Simulation summary

magnesium impurity at the CSL Σ9 (114)[11̄0] symmetric tilt boundary in fcc rhodium, one segregated atom for every 1.23 nm² of boundary by r²SCAN (remark: not checked against measurements; the host has moments that may be an artifact; the fracture surfaces are metastable) => free-surface segregation energy from a substitutional site in bulk Rh (negative if bound) (solute at its most stable site on either fracture surface) -1.01 eV